First-principles data

| compound | space group | method | remark | highest zone-center phonon [cm-1] |
|---|---|---|---|---|
| S₅TaV | P2/m | PET-MAD-S 1.6 (machine-learned potential) | without LO-TO splitting | 467 |